cubic CdTe (space group F-43m) (in compression along [110], other stresses relaxed) was studied in r2SCAN, where its lowest phonon frequency (over a small supercell's wavevectors without the translations, negative if imaginary, at 8% compressive strain) equals 0.78 THz and its lowest phonon frequency (over a small supercell's wavevectors without the translations, negative if imaginary, at 10% compressive strain) equals 0.69 THz.

hexagonal Co (space group P6_3/mmc) (in uniaxial strain normal to (0001), lateral lattice held) was studied in PBEsol, where its lowest phonon frequency (over a small supercell's wavevectors without the translations, negative if imaginary, at 6% tensile strain) equals 2.97 THz and its lowest phonon frequency (over a small supercell's wavevectors without the translations, negative if imaginary, at 9% tensile strain) equals 1.77 THz.

cubic NaCl (space group Fm-3m) (in shear on (111) along [11-2], other stresses relaxed) was studied in r2SCAN, where its lowest phonon frequency (over a small supercell's wavevectors without the translations, negative if imaginary, at 21% shear strain) equals 1.58 THz and its lowest phonon frequency (over a small supercell's wavevectors without the translations, negative if imaginary, at 24.5% shear strain) equals 0.93 THz.

Within r2SCAN, cubic TiN (space group Fm-3m) (in tension along [221], other stresses relaxed) (remark: past the first instability in r2SCAN) is found to have a lowest phonon frequency (over a small supercell's wavevectors without the translations, negative if imaginary, at 12.5% tensile strain) of -0.95 THz.